Simulation summary

| Crystal | Case | Method | Remark | Relative energy ΔE of the reactant complex (free gas + empty glass = 0) [eV] |
|---|---|---|---|---|
| hydrogenated amorphous silicon carbon nitride (SiCN:H) with 21 at.% H (model composition Si46N32C26H28) | reaction Si-H + NH3 → Si-NH2 + H2 of one molecule with one Si-H bond, scissile bond 1.49 Å, one site picked for a low-lying TS, Si reaction center bound to 1 H and 3 C, departing H bound to 1 Si | r2SCAN on r2SCAN+rVV10 geometries | not checked against measurements; the glass is a bond-switching model; this glass's gap and easiest reactions may be those of defects | -0.15 |